Simulation summary

Task: estimate the HSE result for BaLaNb2O3N3 (P1).
Answer: net moment 0.0 μB per atom

Q: What does GGA-PBEsol give for AuCdZn2 (Cmcm)?
A: The bulk modulus is 104 GPa.

Q: What does r²SCAN give for the (210) surface of TiTaO3N (P212121)?
A: The surface energy is 1.5 J/m².

Task: estimate the r²SCAN result for Al5C3O (P63mc, hexagonal).
Answer: energy of formation -0.5 eV per atom